DFT results

| Crystal | Case | Functional | Remark | Result |
|---|---|---|---|---|
| amorphous indium-gallium oxide (2:1 In:Ga) | Ga atom (bonded to 4 O at 1.80 to 1.90 Å) (the lower in coupling of 2 such), defect-free, melt-quenched sample 4 | LAK on r2SCAN geometries | such values missed their lab check; a learned potential made the glass | quadrupole coupling C_Q of ⁷¹Ga -18.4 MHz |
| amorphous indium-gallium oxide (1:1 In:Ga) | Ga atom (neighbours O at 1.84, 1.89, 1.91 and 2.24 Å; H at 1.66 Å; nearest metal Ga at 2.98 Å; 1.66 Å from the defect) at an O vacancy holding one H (charge +1; as H on metal; the missing O was bonded to 2 In and 1 Ga; nearest metals Ga at 1.7 Å, In at 2.2 Å, In at 2.3 Å, In at 3.6 Å and In at 3.7 Å) | HSE06 on r2SCAN geometries | such values missed their lab check; a learned potential made the glass | quadrupole coupling C_Q of ⁷¹Ga -16.6 MHz; field-gradient asymmetry η 0.76 |
| amorphous 3:1:1 indium-gallium-zinc oxide | Ga atom (bonded to 5 O; to 4 O without the defect; 2.40 Å from the defect) at interstitial H (charge -1; as a hydroxyl; nearest metals Ga at 2.4 Å, Ga at 2.4 Å, In at 3.0 Å, In at 3.0 Å and Zn at 3.3 Å) | LAK on r2SCAN geometries | such values missed their lab check; a learned potential made the glass; metals trap two of the electrons, and in HSE06 such forms are almost never as stable as charge +1; includes a lasting rearrangement of the glass | quadrupole coupling C_Q of ⁷¹Ga 8.0 MHz |
| amorphous gallium-zinc oxide (1:5 Ga:Zn) | Ga atom (bonded to 4 O at 1.83 to 1.89 Å), defect-free, melt-quenched sample 3 | LAK on r2SCAN geometries | such values missed their lab check; a learned potential made the glass | quadrupole coupling C_Q of ⁷¹Ga -12.6 MHz |
| amorphous gallium-zinc oxide (1:1 Ga:Zn) | Ga atom (bonded to 4 O; 3.31 Å from the defect) at interstitial H (charge -1; as H on metal; nearest metals Zn at 1.7 Å, Zn at 1.7 Å, Zn at 2.8 Å, Zn at 3.1 Å and Ga at 3.2 Å) | HSE06 on r2SCAN geometries | such values missed their lab check; a learned potential made the glass; usually not the lowest form at this charge | quadrupole coupling C_Q of ⁷¹Ga -4.6 MHz |
| amorphous gallium-zinc oxide (2:1 Ga:Zn) | Ga atom (bonded to 5 O at 1.87 to 2.16 Å), defect-free, melt-quenched sample 8 | LAK on r2SCAN geometries | such values missed their lab check; a learned potential made the glass | quadrupole coupling C_Q of ⁷¹Ga -3.4 MHz |
| amorphous gallium-zinc oxide (1:2 Ga:Zn) | Ga atom (bonded to 4 O at 1.80 to 1.91 Å), defect-free, melt-quenched sample 6 | r2SCAN with semicore states | such values missed their lab check; a learned potential made the glass; the sign means little, as η is near 1 | quadrupole coupling C_Q of ⁷¹Ga -17.5 MHz |
| amorphous indium-gallium oxide (1:5 In:Ga) | Ga atom (bonded to 4 O; 3.89 Å from the defect) at an O vacancy holding two H (charge +2; as one H on metal and a hydroxyl; the missing O was bonded to 3 Ga; nearest metals Ga at 1.9 Å, Ga at 2.2 Å, Ga at 2.3 Å, In at 3.5 Å and Ga at 3.7 Å) | LAK on r2SCAN geometries | such values missed their lab check; a learned potential made the glass; the sign means little, as η is near 1 | quadrupole coupling C_Q of ⁷¹Ga 15.4 MHz |
| amorphous Ga-Zn oxide (Ga:Zn = 5:1) | Ga atom (bonded to 4 O; 3.95 Å from the defect) at an O vacancy (charge 0; the missing O was bonded to 3 Ga; nearest metals Ga at 1.4 Å, Ga at 1.6 Å, Ga at 2.0 Å, Ga at 2.8 Å and Zn at 3.1 Å) | HSE06 on r2SCAN geometries | such values missed their lab check; a learned potential made the glass | quadrupole coupling C_Q of ⁷¹Ga 13.2 MHz |
| amorphous 1:3:6 indium-gallium-zinc oxide | Ga atom (bonded to 4 O; 3.87 Å from the defect) at an O vacancy with one H 2.5 Å away (charge -1; as H on metal; the missing O was bonded to 1 Ga and 2 Zn; the metals nearest to the vacant site are Zn at 1.3 Å, Ga at 1.7 Å, Ga at 2.8 Å, Zn at 2.9 Å and Zn at 3.4 Å) | HSE06 on r2SCAN geometries | such values missed their lab check; a learned potential made the glass; metals trap two of the electrons, and in HSE06 such forms are almost never as stable as charge +1; the sign means little, as η is near 1 | quadrupole coupling C_Q of ⁷¹Ga -17.6 MHz |
| amorphous In-Ga-Zn oxide (In:Ga:Zn = 1:2:1) | Ga atom (bonded to 4 O; 3.19 Å from the defect) at interstitial H (charge -1; as H on metal; nearest metals Ga at 1.6 Å, Zn at 2.6 Å, Ga at 2.8 Å, Zn at 2.9 Å and In at 3.0 Å) | r²SCAN | such values missed their lab check; a learned potential made the glass; usually not the lowest form at this charge; includes a lasting rearrangement of the glass | quadrupole coupling C_Q of ⁷¹Ga 26.6 MHz; field-gradient asymmetry η 0.68 |
| amorphous In-Ga-Zn oxide (In:Ga:Zn = 2:1:2) | Ga atom (bonded to 4 O at 1.80 to 1.89 Å) (the 2nd highest in coupling of 3 such), defect-free, quenched sample 6 | LAK on r2SCAN geometries | such values missed their lab check; a learned potential made the glass; the sign means little, as η is near 1 | quadrupole coupling C_Q of ⁷¹Ga 15.5 MHz |